DFT results

According to DFT (LDA), KRbNa2ZrS3Se [Cm] (remark: doubtful: the cell and its end members may not have kept one structure) has an energy relative to the composition-weighted average of Rb2Na2ZrS3Se and K2Na2ZrS3Se in their P1 forms of -0.200 meV/atom.